Simulation summary

According to DFT (PBEsol), rhombohedral HgCd₄SSe₄ [R3m, rhombohedral] has a lowest ω_opt(Γ) (< 0 if imaginary) of 20.13 cm⁻¹.
At the MACE-MPA-0 (machine-learned potential) level, tetragonal BaMg₂Cu₂ [I4/mmm, tetragonal] shows an enthalpy of formation of -0.05 eV per atom.
According to LAK, tetragonal CuGa₂Te₄ [P-42m, tetragonal] has a calculated band gap of 0.00 eV.
According to r2SCAN meta-GGA, orthorhombic YAgSSe [Cmm2, orthorhombic] (+1.5% uniaxial strain along [010]) (remark: doubtful) has a static εr of 17.9.
According to WC, ZnPb2SnTe4 [P2/m] has a density of states within about 0.2 eV of the Fermi energy of 0.175 states/eV per atom.
At the HSE06 hybrid DFT level, Mg4RhCd [P4/mmm] shows a density of states within about 0.2 eV of the Fermi energy of 0.263 states/eV per atom.
According to DD-RSH-CAM, ScIn3Ga2N6 [P3m1] has a calculated direct gap Eg,dir of 1.996 eV.
According to r2SCAN meta-GGA, K3RbBeAs2 [R3m] has a calculated band gap of 1.29 eV.
At the HSE06 hybrid DFT level, monoclinic BaSrAg₂SbAs [C2/m, monoclinic] shows an enthalpy of formation of -0.89 eV per atom.
At the r2SCAN meta-GGA level, NaFeS3 [R-3] (-2% biaxial strain in the (0001) plane) (remark: without LO-TO splitting) shows a highest-frequency Γ mode without LO–TO splitting of 444 cm⁻¹.
At the HSE06 hybrid DFT level, orthorhombic SnPbSeTe [Pmn2₁, orthorhombic] shows a calculated band gap of 0.98 eV.
At the r2SCAN meta-GGA level, orthorhombic Ti₂GaB₃ [Imm2, orthorhombic] shows a volume of 10.4 Å^3/atom.